Calculated properties

Crystal; Symmetry; Theory; abs(C_Q) for Mn [MHz]; Highest zero-field quadrupole resonance frequency of the Mn nuclei [MHz]; Main component V_zz of the EFG tensor at Ga [×10²¹ V/m²]; Asymmetry parameter of the electric field gradient at Ga; abs(C_Q) for Ga [MHz]; Highest zero-field quadrupole resonance frequency of the Ga nuclei [MHz]
Ga1 Hf1 Mn4; #216; r2SCAN; 36.8; 10.4; -0.81; 0.00; 3.36; 1.68